[HSE06] bixbyite In2O3 in Ia-3, F on O's site next to N on O's site, charge +1, spin 1/2, about C1 symmetry, nucleus: In with 5 O at 2.09 to 2.21 Å and 1 N at 2.54 Å, 2.54 Å from the atom with the most spin (remark: the isotropic part lacks core polarization): ¹¹⁵In hyperfine A-tensor eigenvalue with the smallest absolute value = -166 MHz, A(¹¹⁵In) principal value (second largest in magnitude) = -203 MHz, A(¹¹⁵In) principal value (largest in magnitude) = -205 MHz
[HSE06] monoclinic InGaZnO₄ (IGZO) in P2/m, monoclinic, complex formed by a native oxygen interstitial and hafnium replacing indium, Ga and Zn ordered in rows, charge +2, spin 1/2, on the In site with 6 O at a mean 2.19 Å, about Cs symmetry, nucleus: In with 6 O at 2.09 to 2.27 Å, 2.98 Å from the atom with the most spin, mean of 2 alike (remark: the isotropic part lacks core polarization): ¹¹⁵In hyperfine A-tensor eigenvalue with the smallest absolute value = -28.8 MHz, A(¹¹⁵In) principal value (second largest in magnitude) = -48.3 MHz, A(¹¹⁵In) principal value (largest in magnitude) = -50.4 MHz